optB88-vdW gives Al1 N5 Ti4 (R-3m) (remark: doubtful: it includes the strain energy of another functional's geometry) a formation energy of -2.05 eV per atom.